Computed values

Formula & System & Functional & Remark & Shortest axis of the pseudocubic unit cell [Å] & Intermediate pseudocubic lattice parameter [Å] & Longest edge of the pseudocubic cell [Å] \\
\hline
HfO$_2$ (polar orthorhombic Pca2₁) doped with Er on 6.25% of the cation sublattice and charge-balanced by vacancies on 1.56% of O sites & coherent with the (001) plane of the polar phase at -2% biaxial strain, in its own most stable orientation, one SQS supercell (Hf$_{30}$Er$_2$O$_{63}$) & GGA-PBEsol & not checked against measurements & 4.931 & 5.135 & 5.262 \\